| crystal | symmetry | case | functional | remark | result |
|---|---|---|---|---|---|
| tantalum(III) nitride (TaN) | Fm-3m, cubic | freestanding 0.66 nm thick membrane with (100) surface orientation, made, 3-atomic-layer-thick film | RPBE on rescaled r2SCAN geometries | this method missed its lab check on elements' work functions | work function 3.25 eV |
| MeCp-covered Rh(100) | - | lateral cell area: 1.82 nm² | rev-vdW-DF2 | - | work function (0.6 per nm²) 4.81 eV; mean Bader charge per adsorbate (0.6 per nm²) -0.14 e; work function (1.1 per nm²) 4.38 eV; mean Bader charge per adsorbate (1.1 per nm²) -0.19 e; work function (1.7 per nm²) 4.10 eV; mean Bader charge per adsorbate (1.7 per nm²) -0.24 e |
| copper dialuminide (CuAl2) | I4/mcm, tetragonal | freestanding 0.75 nm thick membrane with (101) surface orientation, made, 12 atomic layers, Al termination top and bottom, bulk-truncated d_12(Al–Cu) = 0.34 Å, ordered F adatoms (4.3 nm⁻²) on the top face only | r2SCAN | this method missed its lab check on elements' work functions | work function (mean of the top and bottom faces) 4.91 eV |
| metallic silver (Ag) | Fm-3m, cubic | freestanding 1.19 nm thick membrane with (111) surface orientation, made, thickness: 5 atomic layers, adsorbate: F (ordered, top side only), coverage: 6.9 atoms/nm² | r2SCAN | this method missed its lab check on elements' work functions | work function (mean of the top and bottom faces) 5.51 eV |
| initially bare ZrN(100), after replacing 2.4 N per nm² by O | - | 0.84 nm² cell | rev-vdW-DF2//r2SCAN+rVV10 | - | work function 2.80 eV; change in work function from the unmodified surface 0.08 eV |
| initially clean Nb(110) after adsorption of 13.0 H atoms per nm² | - | A = 0.92 nm² per surface cell | RPBE//r2SCAN+rVV10 | r2SCAN+rVV10 missed its lab check on level shifts | work function 4.30 eV; change in work function from the unmodified surface -0.09 eV |
| H-covered Ir(100) surface (atomic H adlayer) | - | lateral cell area: 1.19 nm² | rev-vdW-DF2 | - | work function (0.8 per nm²) 5.81 eV; mean Bader charge per adsorbate (0.8 per nm²) -0.14 e; work function (2.5 per nm²) 5.80 eV; mean Bader charge per adsorbate (2.5 per nm²) -0.14 e; work function (5.0 per nm²) 5.78 eV; mean Bader charge per adsorbate (5.0 per nm²) -0.13 e |
| cobalt metal (Co) | P63/mmc, hexagonal | freestanding 0.79 nm thick membrane with (0001) surface orientation, made, thickness: 4 atomic layers, adsorbate: Cl (ordered, top side only), coverage: 9.6 atoms/nm² | RPBE on rescaled PBEsol geometries | this method missed its lab check on elements' work functions | work function (mean of the top and bottom faces) 4.68 eV |